Task: estimate the r2SCAN+rVV10 result for Pb3Zn2Se5 [R3m] (+2% biaxial strain in the (0001) plane, other dimensions held).
Answer: calculated energy band gap 1.1 eV

Q: What does DFT-PBEsol give for ScCdS2 [R-3m]?
A: The bulk modulus B is 59 GPa.

Task: estimate the DFT-r2SCAN result for Mo2Ag2Cu [I4mm] (at 12 GPa).
Answer: DOS within ~0.2 eV of E_F 0.606 states/eV per atom

Task: estimate the G0W0+BSE result for spinel CdAl2O4 [Fd-3m] (+1.5% shear strain between [110] and [001]).
Answer: refractive index n at 589 nm with electron-hole interaction 1.877